{"formula": "low-cristobalite SiO2 (101) facet terminated by single silanols at 4.9/nm²", "case": "Cl atom (in Cl3HHfLaO2; bonded to Hf and La) of the adsorbed product of the step La-O-H* + HfCl4 → La-O-HfCl3* + HCl (earlier: LaCp3 binds at O-H and loses Cp as CpH, then H2O replaces the grafted group's Cp with OH, releasing CpH (twice)), areal coverage of 0.61 per square nanometer", "xc": "HSE06 ΔSCF on r²SCAN+rVV10 geometries", "remark": "its lab check passed, but had no case like this; the product may have lower forms", "Cl 2p3/2 core ionization energy (relative to the vacuum level of the surface with no adsorbate, calibrated using one experimental peak) [eV]": 204.88}
{"formula": "gaseous ZrCpF2", "case": "name: (cyclopentadienyl)difluorozirconium", "xc": "ωB97M-V without VV10//ωB97X-D3(BJ)", "remark": "not checked against measurements", "mean static electronic polarisability [Å^3]": 13.6}
{"formula": "N_O defect in a-In-Ga-O (In/Ga = 2/1)", "case": "charge -1, as a nitride ion, with N bonded to Ga at 1.90 Å, Ga at 1.94 Å, In at 2.25 Å, In at 2.32 Å", "xc": "r2SCAN", "remark": "a learned potential made the glass", "highest harmonic frequency from a partial Hessian of the defect atoms only [cm⁻¹]": 663, "Bader charge on that N atom [e]": -1.55}
{"formula": "pseudomorphic Ir on bare TaC(100)", "xc": "PBEsol", "remark": "the same calculation in r2SCAN+rVV10 missed its lab check on wetting", "ΔE per atom for adding monolayer 1 from unstrained bulk metal (< 0 for wetting) [eV]": 1.03, "energy cost per atom of growing monolayer 2 from strain-free bulk metal [eV]": 0.78, "energy cost per atom of growing monolayer 3 from strain-free bulk metal [eV]": 0.13, "areal energy cost of depositing the first monolayer from the bulk metal (negative if favorable) [J m-2]": 1.66, "adsorption energy per atom of the first monolayer, free-atom reference (positive = exothermic) [eV]": 7.35}
{"formula": "reaction Ti(CH3)(Cp)* → Ti(Cp)* + CH3* on Si-terminated C54-TiSi2(111)", "xc": "optB88-vdW//rev-vdW-DF2", "remark": "the same calculation in rev-vdW-DF2 missed its lab check", "activation energy from the adsorbed reactant [eV]": 0.13}
{"formula": "aqueous Si–O bond cleavage by H2O, assisted by H3PO4, in the low-k organosilicate model cluster Si(CH3)(OH)2-OSiH3", "case": "3 added explicit waters, c(etchant) = 1 mol/L, along the associative path", "xc": "LC-ωPBE-D3(BJ)/SMD//B3LYP-D4", "remark": "this method missed its lab check", "Gibbs energy change ΔG for forming the prereaction complex from the separated reactants at 25 °C [kJ mol⁻¹]": 16.3, "Gibbs free energy change at 25 °C from the separated reactants to transition state 1 (Si-O bond-forming step) [kJ mol⁻¹]": 81.4, "Gibbs free energy change for forming the intermediate adduct from the separated reactants at 25 °C [kJ mol⁻¹]": 77.8, "Gibbs free energy of TS2 (Si–O bond cleavage with 2 H transfers) relative to the separated reactants at 25 °C [kJ mol⁻¹]": 91.1, "ΔG(separated reactants → product complex) at 25 °C [kJ mol⁻¹]": 39.9}
{"formula": "hafnium disilicide", "sg": "#63", "case": "(010)-oriented surface, C49 structure, axes c < a < b, 21.9 Å slab, with a stepped cut in a cell of 3.64 × 7.31 Å, on one of the slab's two faces, for the outermost Si atom", "xc": "r2SCAN", "Bader charge (lower of 2 distinct values) [e]": -0.60, "q_Bader (higher of 2 distinct values) [e]": -0.44, "shortest Si-Si distance (the lower of its 2 distinct values) [Å]": 2.29, "shortest Si-Si distance (the higher of its 2 distinct values) [Å]": 2.311}
{"formula": "the aqueous oxidation of the Ge-H bond of GeH(GeH3)(OH)-H (a cluster model of germanium) by HO2⁻", "case": "3 further explicit waters, etchant at 1 mol/L, multistep oxidation", "xc": "LC-ωPBE-D3(BJ)/SMD//B3LYP-D4", "remark": "this method missed its lab check; the change with temperature is unreliable; ωB97M-V's barriers for Ge and SiGe are far above those from measured etch rates", "lg(k/s⁻¹) per bond from Eyring theory at 80 °C and c(etchant) = 1 mol/L": -8.7}